With PBEsol, we obtain for Ba$_2$TiSnO$_6$ (#123) (under uniaxial strain of +0.75% in the [001] direction) a calculated direct gap E$_g$,dir of 2.064 eV.